First-principles data

r2SCAN+rVV10 run on GaInS₃ (#160), orbitals: Ga In S finished: share of S p at the top of a free layer's filled states = 93 %, share of Ga s at the bottom of a free layer's empty states = 41 %, share of Ga p at the bottom of a free layer's empty states = 15 %, share of In s at the bottom of a free layer's empty states = 3 %, share of In p at the bottom of a free layer's empty states = 0.0 %, share of S s at the bottom of a free layer's empty states = 20 %